Formula & Functional & Remark & Formation energy [eV/atom] \\
\hline
β-W-type InNb$_3$ & HSE06 hybrid DFT & doubtful: it includes the strain energy of another functional's geometry & -0.1 \\